DFT results

compound, case, method, remark, result
amorphous phase of In-Ga-Zn-O with 4:2:3 cation stoichiometry, "O atom (neighbours In at 2.08 Å (which has 5 O), Zn at 2.17 Å (4 O), In at 2.17 Å (5 O), In at 2.23 Å (6 O); 2.51 Å from the defect) at an O vacancy (charge 0; the missing O was bonded to 1 In, 1 Ga and 2 Zn; nearest metals Ga at 1.5 Å, Zn at 1.7 Å, Zn at 2.1 Å, In at 2.4 Å and Zn at 3.4 Å), 1 eV broadening, energy scale calibrated to ZnO's measured peak", r²SCAN with half a core hole, such values missed their lab check; a learned potential made the glass, onset of the O K-edge absorption (where the cross-section reaches 0.25 Mb) 531.11 eV; centroid of the O K-edge absorption (over 528 to 548 eV) 538.39 eV; peak energy of the O K-edge absorption (1st of 3 peaks) 533.5 eV; peak energy of the O K-edge absorption (2nd of 3 peaks) 540.0 eV; peak energy of the O K-edge absorption (3rd of 3 peaks) 542.0 eV
amorphous phase of In-Ga-Zn-O with 2:1:2 cation stoichiometry, "O atom (neighbours Ga at 1.89 Å (which has 4 O), In at 2.20 Å (5 O), In at 2.23 Å (6 O), In at 2.35 Å (5 O)), defect-free, quenched sample 5, 1 eV broadening, energy scale calibrated to ZnO's measured peak", r²SCAN with half a core hole, such values missed their lab check; a learned potential made the glass, onset of the O K-edge absorption (where the cross-section reaches 0.25 Mb) 531.35 eV; centroid of the O K-edge absorption (over 528 to 548 eV) 538.90 eV; peak energy of the O K-edge absorption (1st of 4 peaks) 533.6 eV; peak energy of the O K-edge absorption (2nd of 4 peaks) 539.5 eV; peak energy of the O K-edge absorption (3rd of 4 peaks) 544.2 eV; peak energy of the O K-edge absorption (4th of 4 peaks) 547.4 eV
amorphous phase of In-Ga-Zn-O with 1:3:6 cation stoichiometry, "O atom (neighbours Ga at 1.83 Å (which has 4 O), Ga at 1.84 Å (4 O), Zn at 1.99 Å (4 O)), defect-free, quenched sample 7, 1 eV broadening, energy scale calibrated to ZnO's measured peak", LAK with a full core hole on r²SCAN geometries, such values missed their lab check; a learned potential made the glass, onset of the O K-edge absorption (where the cross-section reaches 0.25 Mb) 532.54 eV; centroid of the O K-edge absorption (over 528 to 548 eV) 538.84 eV; peak energy of the O K-edge absorption (1st of 2 peaks) 535.1 eV; peak energy of the O K-edge absorption (2nd of 2 peaks) 538.4 eV
amorphous In-Ga-O with In:Ga = 1:5, "O atom (neighbours Ga at 1.81 Å (which has 4 O), Ga at 1.86 Å (4 O), Ga at 2.11 Å (5 O)), defect-free, quenched sample 6, 1 eV broadening, energy scale calibrated to ZnO's measured peak", r²SCAN with half a core hole, such values missed their lab check; a learned potential made the glass, onset of the O K-edge absorption (where the cross-section reaches 0.25 Mb) 532.68 eV; centroid of the O K-edge absorption (over 528 to 548 eV) 539.50 eV; peak energy of the O K-edge absorption (1st of 3 peaks) 535.5 eV; peak energy of the O K-edge absorption (2nd of 3 peaks) 539.9 eV; peak energy of the O K-edge absorption (3rd of 3 peaks) 545.1 eV
amorphous In-Ga oxide (In:Ga = 1:2), "O atom (neighbours Ga at 1.84 Å (which has 4 O), Ga at 1.88 Å (4 O), Ga at 2.00 Å (6 O)), defect-free, quenched sample 8, 1 eV broadening, energy scale calibrated to ZnO's measured peak", LAK with a full core hole on r²SCAN geometries, such values missed their lab check; a learned potential made the glass, onset of the O K-edge absorption (where the cross-section reaches 0.25 Mb) 532.90 eV; centroid of the O K-edge absorption (over 528 to 548 eV) 538.67 eV; peak energy of the O K-edge absorption (1st of 3 peaks) 535.3 eV; peak energy of the O K-edge absorption (2nd of 3 peaks) 538.2 eV; peak energy of the O K-edge absorption (3rd of 3 peaks) 539.9 eV
amorphous In-Ga-Zn oxide (In:Ga:Zn = 1:1:4), "O atom (neighbours Ga at 1.83 Å (which has 4 O), Zn at 1.93 Å (4 O), Zn at 1.94 Å (4 O)), defect-free, quenched sample 5, 1 eV broadening, energy scale calibrated to ZnO's measured peak", r²SCAN with half a core hole, such values missed their lab check; a learned potential made the glass, onset of the O K-edge absorption (where the cross-section reaches 0.25 Mb) 532.09 eV; centroid of the O K-edge absorption (over 528 to 548 eV) 539.07 eV; peak energy of the O K-edge absorption (1st of 3 peaks) 535.8 eV; peak energy of the O K-edge absorption (2nd of 3 peaks) 541.9 eV; peak energy of the O K-edge absorption (3rd of 3 peaks) 547.1 eV
amorphous phase of In-Ga-Zn-O with 5:1:6 cation stoichiometry, "O atom (neighbours Ga at 1.86 Å (which has 4 O), In at 2.13 Å (4 O), In at 2.19 Å (5 O); 1.49 Å from the defect) at an O vacancy (charge +2; the missing O was bonded to 2 In and 1 Ga; nearest metals Ga at 1.8 Å, In at 2.4 Å, In at 2.6 Å, Zn at 3.2 Å and In at 3.5 Å), 1 eV broadening, energy scale calibrated to ZnO's measured peak", r²SCAN with half a core hole, such values missed their lab check; a learned potential made the glass, onset of the O K-edge absorption (where the cross-section reaches 0.25 Mb) 531.41 eV; centroid of the O K-edge absorption (over 528 to 548 eV) 538.36 eV; peak energy of the O K-edge absorption (1st of 2 peaks) 533.5 eV; peak energy of the O K-edge absorption (2nd of 2 peaks) 545.4 eV
amorphous In-Zn-O with In:Zn = 1:2, "O atom (neighbours Zn at 1.93 Å (which has 4 O), Zn at 1.96 Å (4 O), In at 2.22 Å (6 O), In at 2.32 Å (5 O)), defect-free, quenched sample 1, 1 eV broadening, energy scale calibrated to ZnO's measured peak", LAK with a full core hole on r²SCAN geometries, such values missed their lab check; a learned potential made the glass, onset of the O K-edge absorption (where the cross-section reaches 0.25 Mb) 531.74 eV; centroid of the O K-edge absorption (over 528 to 548 eV) 538.45 eV; peak energy of the O K-edge absorption (1st of 4 peaks) 533.4 eV; peak energy of the O K-edge absorption (2nd of 4 peaks) 536.5 eV; peak energy of the O K-edge absorption (3rd of 4 peaks) 539.5 eV; peak energy of the O K-edge absorption (4th of 4 peaks) 546.7 eV